Computed values

| Crystal | Space group | Case | Theory | Remark | Result |
|---|---|---|---|---|---|
| hexagonal intermetallic Ca2PdAl3(10-10) surface | P6_3/mmc | 14.5 Å film | r²SCAN+SOC | doubtful | density of states within about 0.2 eV of the Fermi level 0.366 states/eV per atom |
| monoclinic scandium indium selenide Sc3In2Se6(010) surface | C2/m | 11.5 Å film | r²SCAN+SOC | - | density of states within about 0.2 eV of the Fermi level 0.244 states/eV per atom |
| tetragonal intermetallic TiPd7(100) surface | I4/mmm | 9.7 Å film | DFT (r2SCAN) | - | density of states within about 0.2 eV of the Fermi level 0.698 states/eV per atom |
| triclinic intermetallic Ta2Mo9(001) surface | P-1 | 13.6 Å film | hybrid DFT (HSE06) | - | density of states within about 0.2 eV of the Fermi level 0.573 states/eV per atom |
| hexagonal barium palladium germanide BaPd2Ge | P6_3/mmc | - | DFT (r2SCAN) | - | density of states within about 0.2 eV of the Fermi level 0.600 states/eV per atom |
| Ti4VGa5 | P4/mmm | (101) surface, 8.1 Å film | DFT (r2SCAN) | doubtful | density of states within about 0.2 eV of the Fermi level 0.497 states/eV per atom; spin polarisation near the Fermi level 36.99 %; largest spin moment on one atom 1.565 μB |
| intermetallic Mn3Rh | - | (111) slab, about 8 Å thick | BLYP | - | density of states within about 0.2 eV of the Fermi level 1.362 states/eV per atom |
| trigonal intermetallic TiRhZn(11-20) surface | P-3m1 | 8.7 Å film | DFT (PBEsol) | - | density of states within about 0.2 eV of the Fermi level 0.675 states/eV per atom |
| rhombohedral intermetallic Ti3Nb2Al2(0001) surface | R-3m | 13.3 Å film | GAM | - | density of states within about 0.2 eV of the Fermi level 1.232 states/eV per atom |
| Zr6AlAs2 | - | (10-10) film, about 13 Å thick (on the ordered crystal's own axes), with Ti for the outermost Zr | DFT (PBEsol) | - | density of states within about 0.2 eV of the Fermi level 0.802 states/eV per atom; spin polarisation near the Fermi level 24.25 %; largest spin moment on one atom 0.869 μB |
| intermetallic Pt3Ag2 | - | (0001) slab, about 12 Å thick, with Ni for the outermost Pt | DFT (r2SCAN) | - | density of states within about 0.2 eV of the Fermi level 0.484 states/eV per atom; spin polarisation near the Fermi level -33.14 %; largest spin moment on one atom 0.913 μB |
| tetragonal scandium monotelluride(110) surface | P4/nmm | 11.3 Å film | r²SCAN+SOC | - | density of states within about 0.2 eV of the Fermi level 0.689 states/eV per atom |
| Nb5V | C2/m | (100) surface, 14.5 Å film | hybrid DFT (HSE06) | - | density of states within about 0.2 eV of the Fermi level 0.921 states/eV per atom |
| monoclinic intermetallic Hf2RuAu6(001) surface | C2/m | 6.2 Å film | MVS | - | density of states within about 0.2 eV of the Fermi level 0.671 states/eV per atom |
| tetragonal intermetallic HfAg3(100) surface | P4/nmm | 9.6 Å film | r²SCAN+rVV10+SOC | - | density of states within about 0.2 eV of the Fermi level 0.424 states/eV per atom |
| Ca2PdAu | Fm-3m | (110) surface, 7.5 Å film | hybrid DFT (HSE06) | doubtful | density of states within about 0.2 eV of the Fermi level 0.345 states/eV per atom |